formula, symmetry, case, method, surface energy per unit area [J m⁻²]
Au2I3Br, P-1, (011) surface, r²SCAN+rVV10, 0.1
tetragonal Hf-Mn-Ni compound HfMn4Ni15(0 0 1) slab, P4/mmm, -, r²SCAN, 2.4
BaPtGe, P213, (100) surface, r²SCAN, 0.9
TbRhO3, Pnma, (001) surface, r²SCAN+U, 1.9
Pt2Si, I4/mmm, (112) surface, r²SCAN, 1.5
Hf5Co, Cmcm, "(113) surface, no spin", r²SCAN, 2.1
tetragonal Zr-Zn compound Zr2Zn(1 0 7) slab, I4/mmm, -, r²SCAN, 1.8
cubic barium nickel uranium oxide Ba2NiUO6(1 0 0) slab, Fm-3m, -, r²SCAN+U, 1.1
orthorhombic thallium iron oxide TlFeO3(1 4 0) slab, Pnma, -, r²SCAN+U, 1.1
trigonal Ca-Au-Bi compound CaAu6Bi2(10-10) slab, P3m1, -, r²SCAN, 0.8
rhombohedral lithium cadmium oxide Li4CdO3(10-14) slab, R-3m, -, r²SCAN, 0.7
cubic Ca3Cl3P(1 1 0) slab, -, -, r²SCAN+rVV10, 0.7
tetragonal calcium cadmium telluride CaCdTe2(1 1 0) slab, I-42d, -, r²SCAN+rVV10, 0.4
orthorhombic Zr-Cr-Ga compound Zr3Cr2Ga6(0 2 1) slab, Pmmn, -, GGA-PBEsol, 2.0
trigonal cadmium zinc sulfide CdZn4S5(10-10) slab, P3m1, -, r²SCAN, 0.5
orthorhombic rubidium indium telluride RbInTe(1 0 1) slab, Pnma, -, r²SCAN, 0.1